According to r²SCAN+rVV10, Sn₄SeS₃ (P1) has a mean distance from Se to its 3 nearest neighbours of 2.762 Å.
According to AM05, the Ni-Co-Cu compound Ni₅Co₃Cu₃ (Cm) has a density of states within about 0.4 eV of the Fermi level of 1.195 states/eV per atom, a spin polarisation near the Fermi level of -65.26 % and a largest spin moment on one atom of 1.658 μB.
At the PET-MAD-S 1.6 (machine-learned potential) level, MgCuAgI4 (I-4) shows a bulk modulus of 17 GPa.
At the HISS level, the (010) surface of BaCu2Sb2Se6 (P-1) (20.4 Å film) shows an electron affinity of 4.58 eV.
At the HSE06 hybrid DFT level, the (11-20) surface of CdAlAsSe (R3m) (4.1 Å thin film) shows a calculated band gap of 2.96 eV.
According to DFT (PBEsol), Cl_S in rubidium europium sulfide RbEuS₂ (R-3m) (1/14 substitution) has a lattice constant a of 4.143 Å, a lattice constant c of 22.55 Å, a mean distance from the doped site to its 3 nearest neighbours of 2.961 Å and a change in volume per atom of 0.643 %.
At the DFT (PBEsol) level, the (001) surface of Ti-Pd compound TiPd₈ (I4/mmm) (3.9 Å thin film) shows a surface energy of 1.96 J/m².
At the HSE06 hybrid DFT level, a neutral Pt vacancy in YPt2Al3 (P-3m1) (54-atom cell) (remark: doubtful) shows a density of states within about 0.4 eV of the Fermi level of 0.305 states/eV per atom.